{"compound": "Pt2Cu3", "space_group": "R-3m", "system": "+2.4% biaxial strain in the (0001) plane", "method": "GGA-PBEsol", "density of states within about 0.2 eV of the Fermi level [states/eV per atom]": 0.402, "energy relative to the unstrained cell [meV/atom]": 16.49, "mean in-plane stress, positive in tension [GPa]": 7.936}
{"compound": "Re1 Si1 Ti1", "space_group": "P-62m, no. 189", "method": "TPSS", "density of states within about 0.2 eV of the Fermi level [states/eV per atom]": 0.261}